formula; symmetry; case; method; result
AlSrSiN3; P2_1; -; HSE06; net magnetic moment 0.0 μB/atom
HfVSi; P4/nmm; (111) surface; r²SCAN; surface energy 2.4 J/m2
C6H14N4; P2_1/c; -; the RPA on formation and cohesion (on r2SCAN's orbitals); "formation energy by the RPA -0.11 eV per atom; cohesive energy by the RPA 4.04 eV per atom"
nickeline (NiAs); -; -; r²SCAN; net magnetic moment 0.0 μB/atom
Fe13Co2; C2/m; -; r²SCAN; formation energy -0.1 eV/atom
Cr2Ag5F12; C2/m; -; r2SCAN+U; "shear modulus 12 GPa; Young's modulus 34 GPa"
SrMg5Bi4; P-3m1; -; the RPA on the volume (on r2SCAN's orbitals); volume by the RPA 29.15 Å³ per atom
β′-Mg9Si5; -; -; r²SCAN; "shear modulus 43 GPa; Young's modulus 104 GPa"
α-ThSi2-type LaGe2; I41/amd; -; r²SCAN; volume 24 Å³/atom
OsBr2F2; Cmmm; -; r2SCAN+rVV10; bulk modulus 25 GPa
Li2HgSnTe4; I-42m; -; r²SCAN; volume 33 Å³/atom
GaPt5Mn2(201) surface; Pbam; -; r²SCAN; work function 5.0 eV